Simulation summary

Rh_3 on Ru(0001)-(2×2)-O (0.25 ML, hcp sites), most stable structure located, not reacted with the substrate / RPBE (remark: the same calculation in r2SCAN+rVV10 missed its lab check; rests on an intact structure that is metastable against reacting with the surface) / binding energy per atom against isolated adatoms (positive if bound): 0.43 eV / energy to detach one atom as an isolated adatom: 0.74 eV / energy per atom relative to the bulk metal: 1.07 eV / binding energy per atom against free atoms (positive if bound): 3.91 eV
a 2-atom Mo cluster on Al(111), lowest form found, unreacted with the surface / r2SCAN+rVV10 (remark: this method missed its lab check; rests on an intact structure that is metastable against reacting with the surface) / binding energy per atom against isolated adatoms (positive if bound): 0.87 eV / energy to detach one atom as an isolated adatom: 1.74 eV / energy per atom relative to the bulk metal: 2.53 eV / binding energy per atom against free atoms (positive if bound): 3.46 eV
Au5 cluster adsorbed on clean alpha-Al2O3(0001), most stable structure located, not reacted with the substrate / r2SCAN+rVV10 (remark: this method missed its lab check; the flat form isn't level) / binding energy per atom against isolated adatoms (positive if bound): 1.32 eV / energy to detach one atom as an isolated adatom: 1.33 eV / energy per atom relative to the bulk metal: 1.27 eV / binding energy per atom against free atoms (positive if bound): 2.55 eV / energy to split into adsorbed clusters of 3 and 2 atoms: 1.06 eV
4-atom platinum cluster on the (111) surface of copper, most stable structure located, not reacted with the substrate / PBEsol (remark: the same calculation in r2SCAN+rVV10 missed its lab check; a larger cell may hold a lower, longer shape) / binding energy per atom against isolated adatoms (positive if bound): 0.53 eV / energy to detach one atom as an isolated adatom: 0.65 eV / energy per atom relative to the bulk metal: 0.97 eV / energy to split into adsorbed clusters of 2 and 2 atoms: 1.02 eV
Ta_2 on single-layer MoS2, most stable structure located, not reacted with the substrate / rev-vdW-DF2 (remark: the same calculation in r2SCAN+rVV10 missed its lab check; a much lower form may have been missed; rests on an intact structure that is metastable against reacting with the surface) / binding energy per atom against isolated adatoms (positive if bound): 0.85 eV / energy to detach one atom as an isolated adatom: 1.70 eV / energy per atom relative to the bulk metal: 4.27 eV / binding energy per atom against free atoms (positive if bound): 3.98 eV
Ni_5 on low-temperature (α) cristobalite SiO2(101), 4.9 F·nm⁻², most stable structure located, not reacted with the substrate / rev-vdW-DF2 (remark: the same calculation in r2SCAN+rVV10 missed its lab check; an atom lies within the surface; includes the cost of raising sunken adatoms to the surface) / binding energy per atom against isolated adatoms (positive if bound): 1.49 eV / energy to detach one atom as an isolated adatom: 2.04 eV
3-atom Mo cluster on bare C54-TiSi2(001), most stable structure located, not reacted with the substrate / PBEsol (remark: the same calculation in r2SCAN+rVV10 missed its lab check; rests on an intact structure that is metastable against reacting with the surface; the thin slab distorts; the surface is metastable, as it has a lower form) / binding energy per atom against isolated adatoms (positive if bound): 0.59 eV / energy to detach one atom as an isolated adatom: 0.93 eV / energy per atom relative to the bulk metal: 1.50 eV / binding energy per atom against free atoms (positive if bound): 5.62 eV
Co_4 on TiN(111) with the next N plane completely substituted by NH groups, most stable structure located, not reacted with the substrate / RPBE (remark: the same calculation in r2SCAN+rVV10 missed its lab check; an idealized termination) / binding energy per atom against isolated adatoms (positive if bound): 0.44 eV / energy to detach one atom as an isolated adatom: -0.27 eV / energy per atom relative to the bulk metal: 1.52 eV / binding energy per atom against free atoms (positive if bound): 2.83 eV